{"compound": "NaCl", "space_group": "#63", "system": "on the lattice of InCl", "method": "r2SCAN+rVV10", "mean nearest-neighbour (NN) spacing [Å]": 2.712, "⟨dNN⟩ (Na site, 5-fold coordination) [Å]": 2.985}
{"compound": "ordered Ge0.2Si0.8C", "space_group": "#44", "system": "on the lattice of SnSi4C5", "method": "DFT-r2SCAN", "mean nearest-neighbour (NN) spacing [Å]": 1.929, "⟨dNN⟩ (Ge site, 4-fold coordination) [Å]": 2.006}
{"compound": "ordered AlP0.6Sb0.4", "space_group": "#160", "system": "on the lattice of Ga5P3Sb2", "method": "DFT-r2SCAN", "mean nearest-neighbour (NN) spacing [Å]": 2.432, "⟨dNN⟩ (Al site, 4-fold coordination) [Å]": 2.486}
{"compound": "K2NiF4-type Ca2SiO4", "space_group": "I4/mmm", "system": "+2.4% uniaxial strain along [110], other dimensions held", "method": "DFT-r2SCAN", "mean nearest-neighbour (NN) spacing [Å]": 1.952, "smallest first-neighbour distance of oxygen [Å]": 1.801, "maximum first-shell O–neighbour separation r_max [Å]": 1.805}
{"compound": "GeSb2S2Te2", "space_group": "R3m", "system": "+2.4% shear strain between [11-20] and [0001]", "method": "r2SCAN+rVV10", "mean nearest-neighbour (NN) spacing [Å]": 2.801, "smallest first-neighbour distance of sulfur [Å]": 2.680, "maximum first-shell S–neighbour separation r_max [Å]": 2.912}
{"compound": "Ti2NbV2Fe", "space_group": "C2/m", "system": "-4.5% biaxial strain in the (100) plane, other dimensions held", "method": "DFT-r2SCAN", "mean nearest-neighbour (NN) spacing [Å]": 2.487, "smallest first-neighbour distance of titanium [Å]": 2.719, "maximum first-shell Ti–neighbour separation r_max [Å]": 3.052}
{"compound": "SnAlTe3", "space_group": "#162", "system": "on the lattice of AlGeTe3", "method": "r2SCAN+rVV10", "mean nearest-neighbour (NN) spacing [Å]": 2.737, "⟨dNN⟩ (Sn site, 4-fold coordination) [Å]": 2.720}
{"compound": "SnI2", "space_group": "#156", "system": "+1.12% shear strain between [0001] and [1-100]", "method": "r2SCAN+rVV10", "mean nearest-neighbour (NN) spacing [Å]": 3.182, "smallest first-neighbour distance of iodine [Å]": 3.180, "maximum first-shell I–neighbour separation r_max [Å]": 3.188}
{"compound": "ordered Mg0.2Cd0.8Se", "space_group": "#82", "system": "on the lattice of MgCd4S5", "method": "DFT-r2SCAN", "mean nearest-neighbour (NN) spacing [Å]": 2.495, "⟨dNN⟩ (Se site, 4-fold coordination) [Å]": 2.526}
{"compound": "Nb2TaN", "space_group": "#65", "system": "on the lattice of TaCr2N", "method": "DFT-r2SCAN", "mean nearest-neighbour (NN) spacing [Å]": 2.033, "⟨dNN⟩ (Nb site, 2-fold coordination) [Å]": 1.995}
{"compound": "Ti2PbSrO6", "space_group": "#25", "system": "on the lattice of CaPbTi2O6", "method": "DFT-r2SCAN", "mean nearest-neighbour (NN) spacing [Å]": 1.978, "⟨dNN⟩ (Sr site, 8-fold coordination) [Å]": 2.599}
{"compound": "CdHgZn2Se4", "space_group": "P3m1", "system": "on the lattice of CdHgZn2S4", "method": "DFT-r2SCAN", "mean nearest-neighbour (NN) spacing [Å]": 2.412, "⟨dNN⟩ (Se site, 4-fold coordination) [Å]": 2.451}